First-principles data

At the GLLB-SC level, HfPt3S8 (P-3m1, trigonal) (+1.5% biaxial strain in the (0001) plane) shows a theoretical smallest direct gap of 1.349 eV.
At the WC level, MgPt6Ag (Fm-3m, cubic) shows a volume of 15.3 Å³ per atom.
At the PET-OMat-S+D3(BJ) (machine-learned potential) level, Cd3Be2S4Te (R3m, rhombohedral) (remark: without LO-TO splitting) shows a highest zone-center phonon of 616 cm⁻¹.
According to MACE-MPA-0 (machine-learned potential), KSe8 (I4/mmm) has a formation energy of -0.14 eV per atom.